Calculated properties

BaCaO2 in Pmma, no. 51 by r2SCAN (remark: doubtful: two programs disagree under PBEsol) → enthalpy of mixing ΔH_mix from the P63/mmc end members BaO and CaO 174.4 meV per atom
BaCa3O4 in P63/mmc, no. 194 by r2SCAN (remark: doubtful: two programs disagree under PBEsol) → enthalpy of mixing ΔH_mix from the P63/mmc end members BaO and CaO 153.3 meV per atom